DFT results

1. Ti5Ge2As2 in Cmce: r2SCAN magnitude of C$_Q$(As) 35.9 MHz, frequency of the uppermost As NQR line 19.4 MHz
2. Ba2ZnAl in R3m: r²SCAN+rVV10 magnitude of C$_Q$(Al) 0.778 MHz, frequency of the uppermost Al NQR line 0.233 MHz
3. KPt$_4$Ge$_4$ in I422: r2SCAN magnitude of C$_Q$(Ge) 28.7 MHz, frequency of the uppermost Ge NQR line 4.69 MHz
4. Ti$_2$Pt$_2$InBi in I$\bar{4}$2d: r2SCAN magnitude of C$_Q$(In) 22.3 MHz, frequency of the uppermost In NQR line 3.71 MHz, electric field gradient (EFG) V$_{zz}$ at bismuth nuclei 4.63 ×10²¹ V/m², quadrupole asymmetry parameter for bismuth 0.00, magnitude of C$_Q$(Bi) 47.2 MHz, frequency of the uppermost Bi NQR line 7.87 MHz
5. Sr3Ti2NbO9 in P-3m1: r²SCAN+U magnitude of C$_Q$(Nb) 2.47 MHz, frequency of the uppermost Nb NQR line 0.412 MHz
6. Mg2In2Sn3 in Cmmm: r2SCAN magnitude of C$_Q$(In) 99.1 MHz, frequency of the uppermost In NQR line 16.5 MHz
7. SrCaZn$_2$F$_8$ in I$\bar{4}$: r2SCAN magnitude of C$_Q$(Ca) 0.435 MHz, frequency of the uppermost Ca NQR line 0.093 MHz
8. C$_{17}$H$_{15}$NO$_4$S in P$\bar{1}$: r²SCAN+rVV10 magnitude of C$_Q$(S) 14.6 MHz, frequency of the uppermost S NQR line 7.36 MHz